trigonal Cd₅HgS₄Se₂ in P3m1, No. 156, neutral S vacancy defect (Vac(S)) (site 4 of 4), 36-atom supercell, referenced to the pure elements; r2SCAN+D4; defect formation enthalpy ΔH_f 3.17 eV
Ga6Al9As2P10Sb3 in C2, close pair; DFT-HSE06; calculated largest energy gap near the Fermi level 1.474 eV; calculated electronic gap between occupied and empty levels 1.474 eV
hexagonal ScAu₅ in P-62m, No. 189, (10-10)-oriented surface, 17.3 Å thick film; SG4; electron work function 4.60 eV
B20 CoSi in P2₁3, No. 198, substitutional Be on the Co site (Be(Co)), on 1 of 16 sublattice sites; DFT-r2SCAN; energy of substitution 1.75 eV
monoclinic ordered Sn₀.₀₆₂₅Ge₀.₃₇₅Si₀.₅₆₂₅ in Pm, No. 6, neutral Sn-on-Si antisite (Sn(Si)) (site 2 of 9), 32-atom supercell, referenced to the pure elements; DFT-PBEsol; defect formation enthalpy ΔH_f 0.51 eV
rhombohedral CsLi₂BiBr₆ in R-3, No. 148; DFT-HSE06; average electron effective mass 0.79 m_e
In5Al2P7 in P1, Mg substituting for In (site 3 of 5), 1 in 10; MACE-MPA-0 (machine-learned potential); energy of substitution -0.51 eV
full-Heusler MnFe₂Si; PBEsol+DMFT; largest screened d-shell local moment in the paramagnetic phase 2.696 μ_B; largest unscreened (instantaneous) d-shell local moment 3.036 μ_B
orthorhombic P₂S₃ in Pmn2₁, No. 31, sheet, 1 layer thick; rVV10; ionization potential (IP) 6.19 eV
tetragonal TiMn₂Ga₅ in I4/mmm, No. 139, (100)-oriented surface, 3.8 Å thick film; HISS (remark: doubtful: it includes the strain energy of another functional's geometry); E_surf 1.16 J/m2
triclinic Ti₈Ru₅Ir in P1, No. 1; DFT-HSE06 (remark: doubtful: it includes the strain energy of another functional's geometry); enthalpy of formation -0.85 eV atom⁻¹
tetragonal Pt₅CdP in P4/mmm, No. 123, neutral P-on-Pt antisite (P(Pt)) (11-fold site), 28-atom simulation cell; DFT-r2SCAN; mean density of states in a window of roughly ±0.4 eV centred on E_F 0.307 states/eV per atom
GeC2N4 in Pn-3m; DFT-HSE06; average volume per atom 22.9 Å³/atom
tetragonal KN₃; DFT-HSE06; calculated electronic band gap 5.52 eV
NaCl-type YSb, (001)-oriented surface, 15.3 Å thick film; DFT-PBEsol (remark: doubtful); electron work function 4.16 eV
rhombohedral InBiO₂ in R-3m, No. 166, (10-10)-oriented surface, 8.7 Å thick film; DFT-r2SCAN (remark: doubtful); electron work function 3.74 eV
orthorhombic Pd₅Cu₂Sb in Fmmm, No. 69; DFT-r2SCAN; unit-cell parameter a 9.225 Å; cell parameter along the b axis 9.232 Å; unit-cell parameter c 11.34 Å
VWFe2 in P4/mmm, (110) surface, 5.8 Å film; DFT-r2SCAN (remark: doubtful); mean density of states in a window of roughly ±0.2 eV centred on E_F 0.882 states/eV per atom; spin polarization ratio near the Fermi energy -32.08 %; maximum local spin moment 2.220 μ_B
monoclinic Y₂CuAgSe₄ in Pm, No. 6; DFT-r2SCAN; enthalpy of formation -1.42 eV atom⁻¹
InGaS2 in I4/mcm, Hg substituting for Ga, 1 in 8; SOGGA11 (remark: doubtful: it includes the strain energy of another functional's geometry); energy of substitution 1.50 eV
monoclinic BaCaCuO₃ in C2/m, No. 12, (100)-oriented surface, 6.2 Å thick film; DFT-PBEsol (remark: doubtful); electron work function 2.04 eV
ScPt5Ge in P4/mmm; r2SCAN+rVV10; mean density of states in a window of roughly ±0.4 eV centred on E_F 0.354 states/eV per atom
orthorhombic Zr₆C₂O in Pnnm, No. 58; DFT-HSE06; calculated electronic band gap 0.00 eV
tetragonal ordered Sr₀.₅Ca₀.₅CuCl₄ in I422, No. 97; DFT (LDA); net magnetic moment μ 0.09 Bohr magnetons per atom